Ni2RuRh5 intermetallic (I4/mmm) by r2SCAN meta-GGA => absolute value of eQV_zz/h at the ruthenium nucleus 7.01 MHz, highest-frequency Ru NQR line 2.10 MHz
Hf3Tc2In (P4/mmm) by r2SCAN meta-GGA => absolute value of eQV_zz/h at the indium nucleus 45.8 MHz, highest-frequency In NQR line 7.63 MHz
C14H28CoN2O12 (P-1) by r2SCAN+U+rVV10 => absolute value of eQV_zz/h at the cobalt nucleus 127 MHz, highest-frequency Co NQR line 27.0 MHz
Rb3K2AuBi2 intermetallic (R-3m) by r2SCAN+rVV10 => absolute value of eQV_zz/h at the bismuth nucleus 340 MHz, highest-frequency Bi NQR line 56.6 MHz